r2SCAN run on LaNiGa [C2/m] finished: ⟨d⟩ from the Ni site to its 10 NNs = 2.924 Å